Simulation summary

formula  space group  system  functional  remark  result
MnSe  P63/mmc  -  DFT-PBEsol  not the ground state  DOS within ~0.2 eV of E_F 0.747 states/eV per atom; average Fermi velocity 3.902 10⁵ m/s; spin polarisation in the vicinity of the Fermi level -4.87 %; maximum site-projected spin moment 3.652 μ_B
SeMoO6  P4/mmm  on the lattice of WMoO6  DFT-PBE  -  DOS within ~0.2 eV of E_F 0.585 states/eV per atom
ZnAl2  I4/mcm  -  DFT (LDA)  -  DOS within ~0.2 eV of E_F 0.355 states/eV per atom
PtWSe4  P2/m  -  DFT-PBE  -  DOS within ~0.2 eV of E_F 0.536 states/eV per atom